Computed values

Compound & Space group & Theory & B$_0$ [GPa] & experiment \\
\hline
B2 AlRu & Pm$\bar{3}$m & revTPSS & 222 & bulk modulus = 208 GPa \\